Rh atom occupying an W site in amorphous WN, averaged over sites / r2SCAN meta-GGA (remark: a learned potential made the glass) / Bader charge of Rh: 0.21 e / Bader volume of Rh: 14.9 Å³ / magnetic moment of Rh: 0.0 μB / distance from Rh to its nearest atom: 2.01 Å
pair of neutral Ga and Pd atoms in vacuum, Φ = V/VC, with VC the bare-nucleus Coulomb repulsion, lowest electronic state found / scalar-relativistic r2SCAN (remark: not checked against measurements) / screening function (0.7 Å apart): 0.0219 / screening function (0.8 Å apart): 0.0152 / screening function (0.9 Å apart): 0.0107 / screening function (1 Å apart): 0.00753 / screening function (1.1 Å apart): 0.00521 / screening function (1.2 Å apart): 0.00349
O vacancy in a stack of amorphous HfO2 and amorphous SiO2 between TiN(001) electrodes with 1.7 more O per nm², 2.1 Å from the outermost electrode plane at interface 1 (with a-HfO2), site bonded to 2 Hf and 1 Ti, 8.6×10¹³ cm⁻² / r2SCAN meta-GGA (remark: one site in one model; the defect moves or rebonds away from this site) / number of Bader electrons that the electrode gains from the defect: 1.19 / shortest distance across the vacancy, Ti-Hf: 3.08 Å
an isolated pair of neutral Sn and W atoms, lowest electronic state found, relative to the separate atoms / scalar-relativistic r2SCAN (remark: not checked against measurements) / interaction energy (0.4 Å apart): 8157.7 eV / interaction energy (0.45 Å apart): 5627.9 eV / interaction energy (0.5 Å apart): 4002.4 eV / interaction energy (0.6 Å apart): 2178.9 eV / interaction energy (0.7 Å apart): 1247.1 eV / interaction energy (0.8 Å apart): 732.3 eV
2×1-reconstructed silicon (100) surface with each dimer capped by one OH and one H, every OH at the same end along the row, reaction O-H* + BCl3 → O-BCl2* + HCl (first ligand exchange), simulation box cross-sectional area: 1.18 nm2 / transition-state theory on RPBE//r2SCAN+rVV10 (remark: r2SCAN+rVV10 missed its lab check on barriers) / log10 of the rate of crossing the barrier in s⁻¹ (from the gas at 1 Torr, per free site, 200 °C): -8.9 / log10 of the rate of crossing the barrier in s⁻¹ (from the gas at 1 Torr, per free site, 300 °C): -7.2 / log10 of the rate of crossing the barrier in s⁻¹ (from the gas at 1 Torr, per free site, 400 °C): -6.0
MoCl5 adsorbed on the Mo(110) surface precovered with 23.2 × 10^14 B atoms/cm², slab area 1.12 × 10⁻¹⁴ cm² per cell / RPBE//rev-vdW-DF2 (remark: the same calculation in rev-vdW-DF2 missed its lab check on clean surfaces; an adsorbed state may be short-lived; it may split as it lands; it binds differently on the clean surface) / change in adsorption energy from the clean surface (positive if weaker): 3.77 eV
non-crystalline SiO2 with 4.1 surface OH groups per square nanometer, methoxo(methyl)bis(methylcyclopentadienyl)hafnium adsorbed on a full inhibitor layer of bis(dimethylamino)dimethylsilane (bound by SiMe2(NMe2)2 + H* → SiC4H12N* + C2H7N; 2.1 per nm²), less one molecule per cell,, 1.45 nm² of surface per supercell / transition-state theory on r2SCAN+rVV10 (remark: not checked against measurements; one patch of a glass that a learned potential made; the reference layer relaxed to a lower form; the slab has a lower form; with estimated vibrations) / Arrhenius activation energy of molecular desorption (250 °C): 0.82 eV / log10 of the prefactor of molecular desorption in s⁻¹ (250 °C): 18.8 / log10 of the rate constant of molecular desorption in s⁻¹ (150 °C): 9.0 / log10 of the rate constant of molecular desorption in s⁻¹ (250 °C): 10.9 / log10 of the rate constant of molecular desorption in s⁻¹ (350 °C): 12.1
amorphous In-Ga-Zn oxide (In:Ga:Zn = 2:1:1), O atom (of those within 4 Å) whose 1s level changes most at interstitial H (charge -1) / LAK on r2SCAN geometries (remark: such values missed their lab check; a learned potential made the glass; some sites include a lasting rearrangement of the glass; most sites probably have a lower form) / size of the quadrupole coupling C_Q of ¹⁷O (mean over 27 sites): 3.46 MHz / size of the quadrupole coupling C_Q of ¹⁷O (lowest of 27 sites): 1.31 MHz / size of the quadrupole coupling C_Q of ¹⁷O (highest of 27 sites): 5.21 MHz / scatter (1σ) of the size of the quadrupole coupling C_Q of ¹⁷O (over 27 sites): 1.19 MHz / size of the quadrupole coupling C_Q of ¹⁷O (mean over the 3 sites where it's bonded to 2 In, 1 Ga and 1 Zn): 2.01 MHz / size of the quadrupole coupling C_Q of ¹⁷O (mean over the 5 sites where it's bonded to 2 In and 1 Zn): 4.15 MHz
methylated silica glass (SiCOH) with equal numbers of methyl groups and Si atoms (simulation cell Si22C22O33H66), one He atom, energetically preferred site in one glass model, centered 2.4 Å from the nearest atom of the unperturbed network, closest approach He–H at 2.50 Å / rev-vdW-DF2 on r2SCAN+rVV10 geometries (remark: not checked against measurements; the glass is a bond-switching model) / solution energy (from the free gas, negative if bound): -0.04 eV
Pd2Si in P-62m, Pd vacancy, the 3g Pd site / r2SCAN meta-GGA (remark: the crystal distorts easily, so it may depend on the cell) / relaxation volume (180-site supercell): -3.0 Å³ / distance from the vacant site to the nearest Si atom: 2.59 Å
aqueous conversion of [Cu(CH2N5)(OH)(H2O)3] (square pyramidal, doublet, ligand bound by 1 ring N) to [Cu(CH2N5)(OH)(H2O)2] (square planar, doublet, ligand bound by 1 ring N), balanced by liquid water; ligand, in any protonation state: 5-aminotetrazolate / ωB97M-V/SMD//B3LYP-D4 with no outer waters (remark: not checked against measurements) / standard Gibbs energy change at 25 °C: 2.7 kJ/mol
amorphous InGaZnO4, In atom (bonded to 6 O; 3.18 Å from the defect) at interstitial H (charge -1; as a hydroxyl; nearest metals Ga at 2.6 Å, Zn at 2.6 Å, Zn at 2.8 Å, In at 2.9 Å and In at 3.1 Å) / HSE06 on r2SCAN geometries (remark: such values missed their lab check, which had only other elements; a learned potential made the glass; metals trap two of the electrons, and in HSE06 such forms are almost never as stable as charge +1) / quadrupole coupling C_Q of ¹¹⁵In: 130 MHz
gas-phase dissociative electron attachment e⁻ + Y(EtCp)3 → Y(EtCp)2 + EtCp⁻ / B2GP-PLYP-D3(BJ)//ωB97X-D3(BJ) (remark: not checked against measurements) / thermochemical threshold energy at 0 K: 2.53 eV
amorphous Ga-Zn mixed oxide with a molar Ga-to-Zn ratio of 2:1, O vacancy (charge +1; the missing O was bonded to 3 Ga; nearest metals Ga at 1.7 Å, Ga at 2.4 Å, Zn at 3.3 Å, Zn at 3.4 Å and Ga at 3.5 Å) / HSE06 on r2SCAN geometries (remark: not checked against measurements; a learned potential made the glass; this form is never the stable one in HSE06) / standard deviation of the whole ESR pattern from In, Ga and H hyperfine splittings: 132.3 mT / standard deviation of the whole ESR pattern from In, Ga and H hyperfine splittings (without the nucleus that adds most): 3.7 mT / participation ratio of the spin (as a share of a cell of about 170 atoms): 0.023
CH2-bridged OSG (SiCOH) with CH2 at 25% of the bridging sites (modeled as Si32C16O48H32), one Ar atom, TS at the diffusion bottleneck of one supercell, ring containing 11 Si, 3 C and 8 O, centred 0.89 Å from the nearest atom of the undistorted network, closest approach Ar···H 2.37 Å / r2SCAN+rVV10 (remark: the glass is a bond-switching model) / Bader charge of Ar: -0.02 e / largest displacement of an atom of the glass: 1.88 Å / strain energy of the glass: 0.59 eV
the gas-phase dissociative electron attachment e⁻ + GeF3Br → GeF2Br⁻ + F / CCSD(T)//ωB97X-D3(BJ) (remark: not checked against measurements) / thermochemical threshold energy at 0 K: 1.49 eV
La-doped polar orthorhombic Hf0.5Zr0.5O2 (Pca2₁) with La on 6.25% of cation sites and charge-compensating vacancies on 1.56% of O sites, biaxially strained (+1%) (001) film, single Hf15Zr15La2O63 SQS, coherent polarization reversal, O-crossing path through Pbcm (cation planes traversed) / r2SCAN+rVV10 (remark: not checked against measurements) / switching barrier: 142.0 meV per formula unit / energy of the reversed state relative to the start, with the dopants left in place: 6.3 meV per formula unit / spontaneous polarization (half the charge switched along c): 66.8 μC/cm²
phosphosilicate glass (PSG) with P:Si = 1:8 (Si32P4O74 model), reaction P-O + H2O → P-OH + H-O of one molecule with one P-O bond, one typical 1.54 Å bond, attacked P coordination: 4 O, leaving O coordination: 1 P + 1 Si, angle at leaving O: 157°, molecule adjacent, before reaction / r2SCAN+rVV10 (remark: the glass is a bond-switching model; other bonds change too) / Bader charge of the attacked P: 3.78 e / Bader charge of the leaving O: -1.60 e / Bader charge of the molecule's O: -1.40 e / Bader charge of the transferred H: 0.69 e
interstitially incorporated Na in amorphous Y2Si2O7, charge state +1, averaged over the lowest-energy site in each cell / r2SCAN meta-GGA (remark: this method missed its lab check; a learned potential made the glass) / distance from Na to its nearest atom: 2.28 Å
second intermediate in the aqueous cleavage of the Ge-H bond of GeF3-H by HF, 3 further explicit waters, etchant at 1 mol/L, associative path; at this point: adduct / B3LYP-D4/C-PCM / Ge-H distance (bond to the leaving group): 1.527 Å / Ge-O distance (new bond): 2.157 Å / angle between the new bond and the bond to the leaving group: 87 degrees
O vacancy with 2 Al in place of 2 Hf beside it near the interface of monoclinic HfO2(001) on amorphous SiO2, z = 0.7 Å into m-HfO2, with z = 0 at interface 1 / HSE06 hybrid DFT (remark: one site in one model) / net spin moment (charge state 0): 0.00 μB
AlClI2 adsorbate on the Al/Ir-terminated IrAl(110) facet / rev-vdW-DF2 (remark: this method missed its lab check) / adsorption energy (negative if bound): -3.21 eV / formation energy (against Al(s), HCl(g), HI(g) and H2(g)): -6.02 eV
non-crystalline In–Ga–Zn oxide with [In]:[Ga]:[Zn] = 3:1:2, Zn atom (neighbours O at 1.93, 1.99, 2.09 and 2.11 Å; nearest metal In at 3.00 Å), undefected host, quenched structure no. 7 / LAK ΔSCF on r2SCAN geometries (remark: not checked against measurements; a learned potential made the glass) / core-level Zn 2p binding-energy shift (relative to its element's mean in the defect-free film): -0.01 eV
Nb4N5 in I4/m, tetragonal, cell and coordinates from the r²SCAN meta-GGA / HSE06 hybrid DFT / ballistic conductance per area (across the (001) plane): 0.740 ×10¹⁵ S/m² / ballistic conductance per area (across the (100) plane): 0.230 ×10¹⁵ S/m² / ballistic conductance per area (across the (110) plane): 0.241 ×10¹⁵ S/m² / ballistic conductance per area (across the (101) plane): 0.670 ×10¹⁵ S/m² / ballistic conductance per area (across the (111) plane): 0.619 ×10¹⁵ S/m²
divanadium nitride in P-31m, trigonal, Ru diffusion by exchange with a vacancy, substituting for V, as a complex with a vacant V site / PBEsol on r2SCAN geometries (remark: the same calculation in r2SCAN missed its lab check; a lower path may be missing) / activation energy of diffusion at a fixed vacancy concentration: 2.38 eV
substitutional Cl on the Al sublattice at the Σ9 (221)/[1-10] STGB in CsCl-type RuAl, solute replacing Al at 2.6 Å from the GB plane, coverage of 1 atom per 0.80 nm² / r2SCAN meta-GGA (remark: not checked against measurements) / segregation energy from a substitutional site in bulk RuAl (negative if bound): -0.82 eV
non-crystalline Si3N4 with 4.3 surface NH2 and 4.3 surface NH per square nanometer, MoCl5 adsorbed on a full inhibitor layer of hexafluoroacetylacetone (enol) (bound by Hhfac + NH2* → C5HO2F6* + NH3; 1.7 per nm²), less one molecule per cell,, 1.16 nm² of surface per supercell / transition-state theory on HSE06-D3(BJ)//r2SCAN+rVV10 (remark: not checked against measurements; one patch of a glass that a learned potential made; the slab has a lower form; with estimated vibrations) / Arrhenius activation energy of molecular desorption (400 °C): 1.46 eV / log10 of the rate constant of molecular desorption in s⁻¹ (250 °C): 3.9 / log10 of the rate constant of molecular desorption in s⁻¹ (400 °C): 7.1 / log10 of the rate constant of molecular desorption in s⁻¹ (550 °C): 9.0
amorphous SiBCN with 8% H (modelled as Si28B24N54C8H10), reaction B-N + H2 → B-H + H-N of one molecule with one B-N bond, at one 1.49 Å bond picked as typical, with the attacked B bonded to 2 N and 1 C, and the leaving N to 1 B and 2 Si at angles of 104° and 129° to the bond / transition-state theory on r2SCAN+rVV10 (remark: not checked against measurements; the glass is a bond-switching model; other bonds change too; this glass's gap and easiest reactions may be those of defects; no tunnelling or back reaction) / log10 of the rate constant in s⁻¹ (once the molecule is beside the bond, 400 °C): -5.0 / log10 of the rate per bond in s⁻¹ (in equilibrium with the gas at 1 bar, 400 °C): -7.2 / log10 of the rate constant in s⁻¹ (once the molecule is beside the bond, 900 °C): 1.0 / log10 of the rate per bond in s⁻¹ (in equilibrium with the gas at 1 bar, 900 °C): -1.3
the aqueous cleavage of the Ga-As bond of GaCl2(H2O)-AsH2 (a cluster model of GaAs) by HCl, 3 further explicit waters, etchant at 1 mol/L, its parts already together, an alternative to the lowest path found, a path on which the metal first binds the new group / ωB97M-V/SMD//B3LYP-D4 (remark: this method missed its lab check; the vibrations don't confirm a saddle; the metal has fewer neighbors than in many solids, so may react far more easily than its film; the metal may hold too few waters; ωB97M-V's barriers on metals are below measured ones) / Gibbs energy barrier at 25 °C (largest rise from the reactants or any minimum reached first): 43.1 kJ/mol
amorphous Al2O3 with 7.2 F per nm², reaction Al* + 3 F* + 2 Si(CH3)3(OCH3)(g) → Al vacancy + AlF(OCH3)2(g) + 2 SiF(CH3)3(g) at a top Al atom (originally bonded to 2 O and 2 F), 1.11 nm² cell / RPBE//r2SCAN+rVV10 (remark: r2SCAN+rVV10 missed its lab check on which materials etch; one patch of a glass that a learned potential made; the surface is metastable, as it has a lower form) / overall reaction energy per atom removed: 1.59 eV
gas-phase reaction CdMe2 + HF → CdMeF + CH4 / transition-state theory on ωB97M(2)//PBE0-D3(BJ) (remark: not checked against measurements; the barrier from the reactants' complex may be much higher) / log10 of the rate per molecule in s⁻¹ under 100 Pa of the co-reactant (200 °C): -0.4 / log10 of the rate per molecule in s⁻¹ under 100 Pa of the co-reactant (300 °C): 0.4 / log10 of the rate per molecule in s⁻¹ under 100 Pa of the co-reactant (400 °C): 1.0
the reaction CH3N(CH)NH2* → CH3NCH* + NH2* on Ni(111) / RPBE//rev-vdW-DF2 (remark: not checked against measurements) / reaction energy (each species adsorbed separately): -1.19 eV